[GGA-PBE] Ga2AlAs2Sb(010) in Cm, 6.3 Å thick layer: EA = 4.73 eV
[DFT-LDA] GaAlAsSb in R3m, neutral Vac_Al defect, 28-atom simulation cell (remark: doubtful): net μ_spin per cell = 0.249 μB, maximum local spin moment = 0.029 μB